Relaxed structures from a DFT study of Ba on Hf's site next to F on O's site in HfO2 (P21/c); on the O site with 3 Hf at 2.04 to 2.14 Å

They can include metastable forms, forms that only their symmetry keeps from distorting, and reference structures, such as a clean host or a free molecule. Many lattices were held, and may come from another functional. Learned potentials proposed many of the starting structures, and made any amorphous part.

A supercell with the defect (1 Ba, 1 F, 47 Hf and 95 O atoms, charge -3), relaxed in r2SCAN:
144
Lattice="-4.2489 10.3633 -5.2169 4.2489 10.3633 5.2169 11.0918 -5.1816 -5.2374" pbc="T T T"
O 6.083 6.563 -7.87
O 6.715 9.037 -7.753
O 6.504 3.685 -7.677
O 8.477 0.885 -7.042
O 3.348 5.996 -7.036
O 8.468 11.251 -7.028
Hf 5.116 4.963 -6.776
O 8.603 6.066 -6.848
Hf 5.109 10.11 -6.77
Hf 7.329 2.39 -6.289
Hf 2.211 7.541 -6.346
Hf 7.314 7.495 -6.346
O 3.96 8.586 -6.07
O 8.99 -1.684 -6.034
O 3.903 3.451 -6.021
O -1.265 8.632 -5.986
O 9.025 8.652 -6.038
O 8.916 3.604 -5.79
O 10.761 -3.828 -5.513
O 10.816 11.535 -5.352
O 5.749 1.267 -5.347
O 10.818 1.298 -5.346
O 0.646 6.431 -5.348
O 5.747 6.415 -5.313
O 10.879 6.426 -5.302
O 5.693 11.597 -5.334
O 0.613 11.693 -5.342
O 1.265 9.054 -5.194
O 6.216 3.927 -5.089
O 6.236 9.099 -5.13
O 8.055 1.696 -4.382
O 2.949 6.894 -4.434
O 8.03 6.929 -4.37
O 2.884 12.081 -4.404
O 8.007 12.055 -4.434
Hf 9.828 -2.435 -4.151
Hf -0.37 7.995 -4.185
Hf 4.644 8.001 -4.153
Hf 9.707 13.136 -4.155
Hf -0.435 13.246 -4.154
Hf 4.665 2.811 -4.136
Hf 9.75 2.832 -4.099
Hf 9.757 7.987 -4.139
Hf 4.608 13.135 -4.136
Ba -2.964 10.339 -3.925
Hf 6.885 0.194 -3.687
Hf 11.985 0.234 -3.717
Hf 1.779 5.398 -3.706
Hf 6.87 5.403 -3.698
Hf 11.973 5.415 -3.703
Hf 1.596 10.539 -3.703
Hf 6.847 10.556 -3.708
Hf 11.989 10.577 -3.736
Hf 6.869 15.752 -3.712
O 3.513 4.342 -3.453
O 8.607 -0.905 -3.428
O 3.453 9.491 -3.44
O 8.576 9.484 -3.419
O 3.488 14.686 -3.441
O 8.555 14.657 -3.441
O 8.554 4.307 -3.332
O 10.398 11.616 -2.774
O 5.305 1.323 -2.719
O 10.404 1.322 -2.722
O 0.232 6.491 -2.725
O 5.315 6.539 -2.73
O 10.384 6.51 -2.724
F -1.731 8.501 -2.749
O 5.298 11.687 -2.733
O 0.168 11.795 -2.658
O 5.294 16.88 -2.741
O 5.793 -1.342 -2.522
O 5.805 3.846 -2.508
O 0.684 3.866 -2.517
O 10.876 3.856 -2.504
O 5.785 9.037 -2.517
O 10.897 9.006 -2.512
O 5.78 14.191 -2.502
O 0.707 14.263 -2.49
O 0.783 9.005 -2.443
O 7.624 0.833 -1.795
O 2.539 6.065 -1.815
O 7.595 6.057 -1.767
O 12.702 6.074 -1.843
O 2.474 11.231 -1.805
O 7.618 11.233 -1.815
O 2.534 16.405 -1.844
O 2.455 0.838 -1.707
Hf 4.18 10.159 -1.563
Hf -0.903 4.981 -1.525
Hf 4.267 4.997 -1.547
Hf 9.317 4.973 -1.5
Hf 9.354 10.164 -1.548
Hf -0.91 15.322 -1.525
Hf 4.234 15.327 -1.54
Hf 4.209 -0.215 -1.435
Hf -0.839 10.139 -1.444
Hf 1.338 2.448 -1.1
Hf 6.444 2.355 -1.097
Hf 11.504 2.371 -1.098
Hf 1.327 7.536 -1.087
Hf 6.438 7.588 -1.092
Hf 11.555 7.569 -1.088
Hf 6.447 12.737 -1.09
Hf 1.327 12.756 -1.087
Hf 1.29 17.875 -1.12
O 3.127 3.485 -0.92
O 8.154 3.437 -0.81
O 13.091 3.545 -0.816
O 3.062 8.639 -0.808
O 8.154 8.67 -0.802
O 3.061 13.824 -0.824
O 4.873 6.474 -0.115
O 9.978 6.455 -0.113
O 4.873 11.627 -0.143
O 0.02 19.227 -0.133
O 10.424 3.92 0.116
O 0.223 3.999 0.077
O 5.404 3.979 0.084
O 0.263 9.097 0.138
O 5.37 9.133 0.087
O 10.468 9.119 0.098
O 0.26 14.251 0.123
O 5.37 14.289 0.107
O 2.078 17.196 0.716
O 2.023 2.172 0.804
O 2.064 6.934 0.815
O 7.181 6.936 0.806
O 12.3 6.897 0.794
O 2.089 12.077 0.802
O 7.184 12.087 0.827
Hf 3.799 8.007 1.069
Hf 8.901 8.015 1.091
Hf 3.802 13.166 1.076
Hf 6.017 5.416 1.51
Hf 6.003 10.573 1.527
O 2.692 4.468 1.759
O 2.595 9.495 1.796
O 2.611 14.653 1.811
O 7.718 9.493 1.853
O 4.452 11.698 2.436
O 4.445 6.542 2.489
O 4.939 9.045 2.658
Hf 3.323 10.143 3.671
